DFT results

| Formula | System | Theory | Remark | Result |
|---|---|---|---|---|
| substrate-free HfO2 film with a thickness of 8 cation layers, cut parallel to the (101) plane of the polar Pca21 crystal | c as the polar axis, 3 O removed from each side per 36 Å² cell, 2 F added for every O removed | r²SCAN on r²SCAN+rVV10 geometries | not checked against measurements; it may have no barrier to the lower form; only metastable | E_vac at the face with positive polarisation charge referenced to E_vac at the face with negative polarisation charge -1.59 eV |
| substrate-free Hf0.5Zr0.5O2 film with a thickness of 8 cation layers, cut parallel to the (011) plane of the polar Pca21 crystal | polar axis c, Hf and Zr in alternate planes, with 1 × (O replaced by NH) on each face per 37 Å² cell, faces named by its polarization as cut | r²SCAN on r²SCAN+rVV10 geometries | not checked against measurements; the film left that phase as it relaxed, and what it became depends on the search; sensitive to the arrangement of H | E_vac at the face with positive polarisation charge referenced to E_vac at the face with negative polarisation charge -0.03 eV |
| a free-standing (101) film of 8 cation layers cut from polar orthorhombic (Pca21) ZrO2 | polar axis c, with 3 HF taken up on each face per 37 Å² cell | r²SCAN+rVV10 | not checked against measurements; it may have no barrier to the lower form; sensitive to the arrangement of H; only metastable | E_vac at the face with positive polarisation charge referenced to E_vac at the face with negative polarisation charge -2.21 eV; ionization potential change ΔI compared with the bare slab (bulk valence band top to vacuum level, both faces averaged) 0.08 eV |